{"formula": "Ga7AlN8", "sg": "P3m1", "case": "-2% (0001) biaxial strain", "xc": "PBEsol", "volume [Å^3/atom]": 11}
{"formula": "Ta3NbNi8", "sg": "P3m1", "xc": "LAK", "remark": "doubtful: it includes the strain energy of another functional's geometry", "E_form [eV/atom]": -0.1}
{"formula": "K3P", "sg": "P6_3/mmc", "xc": "r2SCAN", "D_calc [g/cm³]": 1.758, "average nearest-neighbor distance ⟨d_NN⟩ [Å]": 3.299, "lattice parameter a [Å]": 5.677, "unit cell dimension c [Å]": 10.04, "avg. NN distance at the P site (11 neighbors) [Å]": 3.511, "measured": "a = 5.69, c = 10.05 Å (Na3As type)"}
{"formula": "Hg8S5Se3", "sg": "P3m1", "xc": "PET-OMat-S (machine-learned potential)", "bulk modulus K [GPa]": 45}